Compound & Symmetry & System & Theory & Result \\
\hline
NaZn$_4$As$_3$ & R$\bar{3}$m, #166 & - & optB86b-vdW & DOS near E$_F$ (about ±0.2 eV) 0.051 states/eV per atom \\
Sc$_2$Ni$_2$Si & Immm, #71 & biaxial ε$_∥$ = -0.75%, (001) plane & DFT (PBEsol) & DOS near E$_F$ (about ±0.2 eV) 0.815 states/eV per atom; strain energy E$_s$ 1.445 meV per atom; mean in-plane stress (negative in compression) -1.997 GPa \\
ZrIrAuZn & I$\bar{4}$m2, #119 & - & r²SCAN+D3(BJ) & DOS near E$_F$ (about ±0.2 eV) 0.265 states/eV per atom; Fermi-surface average of v$_F$ 2.948 10⁵ m/s \\
Y2CuGa & Fm-3m & - & DFT-LDA & DOS near E$_F$ (about ±0.2 eV) 0.863 states/eV per atom; Fermi-surface average of v$_F$ 2.147 10⁵ m/s \\